Within DFT-r2SCAN, B on Si's site next to interstitial Ni in diamond cubic Si in Fd-3m (charge -1) (remark: such values missed their lab check; one k-point can split like atoms by about 0.3 eV; the frozen core may make Si's shifts 10 to 20% too large) is found to have an initial-state Si 2p binding-energy shift from the perfect crystal (mean over 3 atoms 2.0 Å from the defect's centre) of -0.22 eV, an initial-state Si 2p binding-energy shift from the perfect crystal (one atom 3.0 Å from the defect's centre) of -0.28 eV, an initial-state Si 2p binding-energy shift from the perfect crystal (mean over 3 atoms 3.1 Å from the defect's centre) of -0.25 eV, an initial-state Si 2p binding-energy shift from the perfect crystal (mean over 3 atoms 3.7 Å from the defect's centre) of -0.25 eV, an initial-state Si 2p binding-energy shift from the perfect crystal (mean over 5 atoms 3.9 Å from the defect's centre) of -0.30 eV and an initial-state Si 2p binding-energy shift from the perfect crystal (mean over 3 atoms 4.6 Å from the defect's centre) of -0.33 eV.